DFT results

Crystal, Case, Method, Nearest-neighbor F–C distance [Å], Nearest-neighbor F–Si distance [Å], Distance between F and its 2nd closest neighboring C atom [Å], Distance from F to each of its 2nd to 3rd closest Si neighbors [Å]
4H-silicon carbide, "interstitial F atom (F_i), 4H polytype, charge +1", r²SCAN, 1.50, 1.68, 2.31, 2.43